Computed values

Within LAK ΔSCF on r2SCAN geometries, an In atom (with a share of the trapped electrons; neighbours O at 2.19, 2.33, 2.37 and 2.40 Å; nearest metal Zn at 2.68 Å; 2.04 Å from the defect) at an O vacancy holding one H (charge -1; as H on metal; the missing O was bonded to 1 In, 1 Ga and 2 Zn; nearest metals Ga at 2.0 Å, In at 2.1 Å, Zn at 2.3 Å, Zn at 2.4 Å and In at 3.6 Å) in a-InGaZnO4 (remark: not checked against measurements; a learned potential made the glass; it may ionize in a larger cell; metals trap two of the electrons, and in HSE06 such forms are almost never as stable as charge +1; without the cell's charged background, about 0.2 eV higher per unit of positive charge) is found to have a ΔE_B(In 3d) with respect to the pristine-film In average of -0.37 eV.